First-principles data

* MoO5Y2 [Immm]: r²SCAN net moment 0.00 μB/atom
* BiSc2F3 [I4mm]: r2SCAN+rVV10 net moment 0.00 μB/atom
* Ca5V3O13 [P63/m]: r²SCAN net moment 0.00 μB/atom
* Ge2Se4Ta [Pbam]: r2SCAN+rVV10 net moment 0.00 μB/atom
* Al3GeMn [Pmm2]: r²SCAN net moment 0.00 μB/atom
* Ga2GeTe4 [P-3m1]: r2SCAN+rVV10 net moment 0.00 μB/atom
* IrO5Ru [Cmc2_1]: r2SCAN+rVV10 net moment 0.00 μB/atom
* L21 MnRh2Si: r2SCAN+rVV10 net moment 1.25 μB/atom
* BaTa3Zn5 [P-3m1]: r²SCAN (remark: the magnetic order is undecided) net moment 0.05 μB/atom
* Ga3O4 [R-3m]: r²SCAN net moment 0.00 μB/atom
* CuScO3 [R3c]: r2SCAN+U net moment 0.00 μB/atom
* Ba2SmMgN3 [C2/m]: r2SCAN+rVV10 (remark: 4f moments left out) net moment 0.00 μB/atom
* BaHf2N4Sr [P2_1/m]: r²SCAN net moment 0.00 μB/atom
* Ag2MgS4Si [I-42m]: r²SCAN net moment 0.00 μB/atom
* FeGa2In2NO7Zn [P3m1]: r2SCAN+U net moment 0.00 μB/atom
* Sr3O2 [Fddd]: r²SCAN net moment 0.00 μB/atom
* N4SiZn4 [Pc]: r²SCAN net moment 0.00 μB/atom
* VMn2Pd3 [Amm2]: r²SCAN (remark: the magnetic order is undecided) net moment 0.00 μB/atom
* Sc4Fe2NiBe [R-3m]: GGA-PBEsol net moment 0.22 μB/atom
* B2BeC [C2]: r²SCAN net moment 0.00 μB/atom
* CoCuF3 [P2_1/c]: r2SCAN+U (remark: the magnetic order is undecided) net moment 0.00 μB/atom
* Cd2Cs3S6V [C2/c]: r²SCAN net moment 0.00 μB/atom
* CrMoN2 [P-3m1]: r²SCAN net moment 0.00 μB/atom
* In4Sb3As [P-43m]: HSE06+D3 net moment 0.00 μB/atom